Computed values

TiZrTa₂N₄ in Pmm2, no. 25
functional: MACE-MPA-0 (machine-learned potential)
polycrystalline shear modulus in the Voigt-Reuss-Hill approximation: 161.2 GPa
Hill-averaged Young's modulus: 406.8 GPa
Poisson's ratio (Voigt–Reuss–Hill average): 0.262
longitudinal wave speed cL in a polycrystal: 6.804 km/s
vt (polycrystal): 3.865 km/s
Debye temperature from elastic wave velocities: 580.2 K

IrAl₃ in Pm3̄n, no. 223
functional: HSE06
remark: doubtful: it includes the strain energy of another functional's geometry
formation energy: -0.8 eV atom⁻¹

CaF₂ in Fm3̄m, no. 225
functional: PBEsol
D_calc: 3.260 g/cm3
mean distance to the closest neighbouring atom: 2.346 Å
a-axis length: 5.418 Å
average distance from the Ca site to its 8 nearest neighbors: 2.346 Å
experiment: density = 3.18 g/cm³ (natural), a = 5.46 Å (fluorite, 298 K)

Mg₂ScSn in P4/mmm, no. 123, at 6 GPa
functional: BEEF-vdW
volume: 20 Å³/atom

FeIrCu₂ in P4mm, no. 99
functional: r²SCAN+rVV10
remark: not the ground state
net spin moment: 0.8 μB per atom

Zr₃TaSi₄Te₄ in I4mm, no. 107
functional: SevenNet-l3i5 (machine-learned potential)
remark: doubtful: it includes the strain energy of another functional's geometry
formation energy: -0.7 eV atom⁻¹

TmAgSe₂ in P4̄2₁m, no. 113
functional: PBEsol
N(E) within ~0.2 eV of EF: 2.032 states/eV per atom
spin polarization near the Fermi level: -78.74 %
maximum spin magnetic moment on a single atom: 1.544 μB

Ta₂CoRu₅ in I4/mmm, no. 139, at 3 GPa
functional: r²SCAN
a-axis length: 5.409 Å
unit-cell parameter c: 7.632 Å
D_calc: 13.77 g/cm3
mean distance to the closest neighbouring atom: 2.702 Å
distance from ruthenium to the closest atom in its first coordination shell: 2.702 Å
distance from Ru to its farthest first-shell neighbor: 2.705 Å

Zr₂S₂SeTe in P3m1, no. 156
functional: rVV10
remark: without LO-TO splitting
highest optical phonon frequency at Γ: 304 cm⁻¹

AgInSn in Ima2
functional: HISS
N(E) within ~0.4 eV of EF: 0.334 states/eV per atom
enthalpy of mixing ΔH_mix from the I4/mcm end members AgIn₂ and AgSn₂: -18.12 meV/atom

CsRbS₂ in Pmc2₁, no. 26
functional: PBEsol
formation energy: -0.9 eV atom⁻¹

V₆PtSi in Pm3̄, no. 200
functional: PET-OMAD-S (machine-learned potential)
bulk elastic modulus: 204 GPa

VW₃ in P4/mmm, no. 123
functional: r²SCAN
volume: 15 Å³/atom

W₂SnSe₅Te in Cm, no. 8
functional: rVV10
N(E) within ~0.4 eV of EF: 0.357 states/eV per atom

ScGa2Al2N5 in R3m, -0.5% biaxial strain in the (0001) plane
functional: HSE06
calculated minimum direct energy gap: 3.833 eV
elastic strain energy: 0.779 meV/atom
average of the two in-plane principal stresses (tension taken as positive): -2.176 GPa

Pt₈SnGe in C2/m, no. 12
functional: rVV10
N(E) within ~0.2 eV of EF: 0.528 states/eV per atom